DFT results

Task: estimate the r2SCAN meta-GGA result for Hf4 In3 N3 Sc2 [C2/c].
Answer: 3d orbital population per Sc atom (occupied states) 1.8, centre of gravity of the occupied Sc 3d states with respect to the Fermi energy -2.53 eV, 5d orbital population per Hf atom (occupied states) 2.7, centre of gravity of the occupied Hf 5d states with respect to the Fermi energy -3.02 eV, 5s orbital population per In atom (occupied states) 1.1 and centre of gravity of the occupied In 5s states with respect to the Fermi energy -5.78 eV

Task: estimate the r2SCAN meta-GGA result for Bi2 Pt3 Te2 [C2/m].
Answer: 5s orbital population per Te atom (occupied states) 1.9, centre of gravity of the occupied Te 5s states with respect to the Fermi energy -12.07 eV, 5p orbital population per Te atom (occupied states) 4.1 and centre of gravity of the occupied Te 5p states with respect to the Fermi energy -4.05 eV